Calculated properties

Ge on Al's site next to N on O's site in alpha-Al2O3 in R-3c (charge +1, spin 1/2, about C1 symmetry, nucleus: Al with 5 O at 1.86 to 1.98 Å and 1 N at 1.92 Å, 1.92 Å from the atom with the most spin) was studied in PBEsol on HSE06 geometries (remark: the isotropic part lacks core polarization), where its isotropic ²⁷Al hyperfine coupling a equals -18.8 MHz and its axial ²⁷Al hyperfine coupling b (A∥ = a + 2b) equals 1.02 MHz.
Within DD-PBE0 on HSE06 geometries, Ru_Al in wurtzite AlN in P63mc (charge -2, spin 3/2, about C3v symmetry, nucleus: Al with 4 N at 1.82 to 1.93 Å, 2.91 Å from the atom with the most spin, mean of 3 alike) (remark: the isotropic part lacks core polarization) is found to have an isotropic ²⁷Al hyperfine coupling a of 3.02 MHz and an axial ²⁷Al hyperfine coupling b (A∥ = a + 2b) of 0.66 MHz.